Calculated properties

Q: What does harmonic transition-state theory on RPBE//rev-vdW-DF2 give for SiClI3* → SiI3* + Cl* on the Si-terminated (10-11) surface of hexagonal MoSi2 (remark: the surface itself rearranges; an adsorbate has partly split)?
A: The log10 of the backward rate constant in s⁻¹ (300 °C, per site at unit coverages) is -1.2.

Q: What does HSE06-D3(BJ)//r2SCAN+rVV10 give for the reaction O-H* + Ta(OEt)5 → O-Ta(OEt)4* + EtOH (first ligand exchange) on α-cristobalite SiO2(101) with 4.9 single silanols per nm² (1.63 nm² cell)?
A: The calculated gap of the thin slab with its surface states (before the step) is 7.75 eV, the highest occupied level of the slab (before the step, relative to vacuum) is -9.20 eV, the lowest unoccupied level of the slab (before the step, relative to vacuum) is -1.44 eV, the calculated gap of the thin slab with its surface states (at the transition state) is 6.32 eV, the calculated gap of the thin slab with its surface states (after the step, with any gaseous product gone) is 6.26 eV and the highest occupied level of the slab (after the step, with any gaseous product gone, relative to vacuum) is -7.41 eV.

Task: estimate the rev-vdW-DF2//r2SCAN+rVV10 result for the reaction OH* + H2O2 → OOH* + H2O (surface group's replacement) on hydroxylated rutile SnO2(110) with 4.7 on-top OH and 4.7 bridging OH per square nanometre (surface cell area 1.29 nm²) (remark: not checked against measurements; sensitive to the slab's thickness).
Answer: adsorption energy before reaction (negative if bound) -0.60 eV, reaction energy (from the separated reactants to the separated products) 0.13 eV, reaction energy (from the separated reactants to the separated products, at the best site found) -0.21 eV, reaction energy (from the separated reactants to the adsorbed products, before desorption) -0.49 eV and desorption energy of the gaseous product 0.62 eV

Q: What does rev-vdW-DF2//r2SCAN+rVV10 give for the removal of one surface atom as H2O(g) on WZ-ZnO(10-10) (clean surface + 4.5 H_ads per nm²) (surface unit cell of 1.34 nm²) (remark: not checked against measurements; an upper bound)?
A: The removal energy (at the easiest site found, with any ligands taken from the surface) is 0.90 eV.

Task: estimate the DFT-HSE06 result for Pb_As in As2Se3 (C2/m, #12) (Wyckoff letter i, multiplicity 4, first shell of 3 Se, mean neighbour distance 2.47 Å, atoms exchanged with the pure elements) (remark: not checked against measurements).
Answer: formation energy with Fermi level in mid gap -0.77 eV, most stable charge with Fermi level in mid gap -1 e and formation energy with Fermi level at valence band top (charge -1) -0.25 eV

Q: What does DFT (LDA) give for an α-In2Se3-type monolayer of In2Se2Te (Se-In-Se-In-Te from the bottom) (relaxed from a polar start, fourfold metal below and sixfold above) (remark: not checked against measurements; rough, as the gap is nearly or fully closed)?
A: The thickness between its outer atomic planes is 6.82 Å, the height of the middle anion above the metals' mean is 0.459 Å, the out-of-plane 2D polarization (positive upward) is -7.35 pC/m and the electrostatic potential step (vacuum above minus below) is -0.831 V.

Q: What does DFT-r2SCAN give for Cu substituting for Co at the coincidence interface of Si-terminated CoSi2(111) with N-terminated wurtzite AlN(000-1) (areal solute density 1/1.10 nm⁻², commensurate 9:13 surface cells, θ = 13.9°, ε(AlN) = 0.7%, 0.7%) (remark: not checked against measurements; an idealized interface, with no sites tried inside the AlN; the conductor would break within itself first)?
A: The free-surface segregation energy from a substitutional site in bulk CoSi2 (negative if bound) (solute on the CoSi2 fracture surface) is -0.58 eV.

Q: What does r2SCAN+rVV10 give for the ligand transfer F* + Hacac → acac* + HF, which hands acac to a top Ba atom (originally bonded to 7 F) on BaF2(111) (1.48 nm² cell)?
A: The zero-point correction to the activation barrier (from the adsorbed state) is -0.06 eV, the zero-point correction to the transition-state energy (relative to the separated reactants) is -0.01 eV, the zero-point correction to the adsorption energy before reaction is 0.05 eV and the zero-point correction to the reaction energy (from the separated reactants to the separated products) is -0.06 eV.

Task: estimate the RPBE + transition-state theory with a kT/h prefactor result for an O dangling bond (backed by one Al and one H) near the interface of amorphous Al2O3 on monolayer WSe2 (0.9 Å into the amorphous Al2O3 from interface 2, total charge 0, reaction: O-H → bare O + H on a nearby anion) (remark: one path at one site in one model; not checked against measurements).
Answer: log10 of the zero-point-corrected forward rate per second (at 125 °C) 3.1 and log10 of the zero-point-corrected forward rate per second (at 400 °C) 7.3

Q: What does rev-vdW-DF2 give for gaseous Fe(C7H3N2)(C5H5) (C7H3N2 has SMILES N#CC1=CC=CC1=C=[N-]) (from the crystal with space group P21/m, 2 formula units per primitive cell)?
A: The dipole moment is 7.60 D, the lowest harmonic wavenumber is 36 cm-1 and the mean Fe-C bond length is 2.034 Å.

Q: What does rev-vdW-DF2 on r2SCAN+rVV10 geometries give for one H2 molecule in GeSe glass (most stable location in one simulation box, center-to-nearest-atom distance in undisturbed glass: 3.35 Å, shortest contact: H···Se 3.09 Å) (remark: not checked against measurements; a learned potential made the glass)?
A: The solution energy (from the free gas, negative if bound) is -0.14 eV.

Q: What does LAK on r2SCAN geometries give for an In atom (bonded to 6 O; to 5 O without the defect; 2.60 Å from the defect) at interstitial H (charge -1; as a hydroxyl; nearest metals Zn at 2.5 Å, In at 2.6 Å, In at 2.6 Å, Zn at 2.7 Å and In at 2.9 Å) in a-InZnO (In:Zn = 2:1) (remark: such values missed their lab check, which had only other elements; a learned potential made the glass; it may ionize in a larger cell; metals trap two of the electrons, and in HSE06 such forms are almost never as stable as charge +1; includes a lasting rearrangement of the glass)?
A: The quadrupole coupling C_Q of ¹¹⁵In is -52 MHz.

Task: estimate the harmonic transition-state theory on RPBE//rev-vdW-DF2 result for N2H4* decomposition to 2 NH2* on the (211) surface of rhodium already carrying 1.7 cyclopentadienyl (Cp) groups per square nanometer (1.78 nm² surface supercell) (remark: the search may have missed a lower arrangement of the layer).
Answer: log10 of the forward rate constant in s⁻¹ (200 °C) 11.3, log10 of the forward rate constant in s⁻¹ (300 °C) 11.7, log10 of the forward rate constant in s⁻¹ (400 °C) 12.0 and log10 of the backward rate constant in s⁻¹ (300 °C, per site at unit coverages) -9.1

Task: estimate the rev-vdW-DF2//r2SCAN+rVV10 result for the reaction ZrBr* + 3 F* → Zr vacancy + ZrF3Br(g) at a top Zr atom (originally bonded to 6 F) on amorphous ZrF4 (1.39 nm² cell) (remark: not checked against measurements; one site of one small amorphous model).
Answer: desorption energy of the etch product 2.35 eV

Task: estimate the r2SCAN+rVV10//rev-vdW-DF2 result for atomic Si adsorbed on Si-terminated TaSi2(10-12) precovered with 7.9 Si per nm² (1.53 nm² cell) (remark: the same calculation in rev-vdW-DF2 missed its lab check on clean surfaces).
Answer: formation energy (against SiH4(g) and H2(g)) 0.09 eV and change in adsorption energy from the clean surface (positive if weaker) 0.35 eV

Task: estimate the B2GP-PLYP-D3(BJ)//ωB97X-D3(BJ) result for dissociative ionization of gaseous WF5(NiPr2) into WF4(NiPr2) + F⁺ + 2 e⁻ by electron impact (remark: not checked against measurements).
Answer: thermochemical threshold energy at 0 K 21.86 eV